Simulation summary

At the r²SCAN level, AlMn<sub>3</sub>C [Pm-3m] shows an E<sub>form</sub> of -0.18 eV atom⁻¹.